DFT results

r²SCAN predicts that an Al–Ge defect pair (Al_Si–Ge_Si) in beta-Si3N4 in P63/m (remark: Al_Si–Ge_Si(-3) has rearranged away from the named sites; some electrons of Al_Si–Ge_Si(-3) may be the host's own) has a charge-state transition level (-/3-) referenced to the VBM of 4.34 eV. HSE gives a substitutional Bi dopant (Bi_Si) in diamond cubic Si in Fd-3m a M_tot (q = +1) of 0 Bohr magnetons and a M_tot (q = 0) of 1 Bohr magnetons.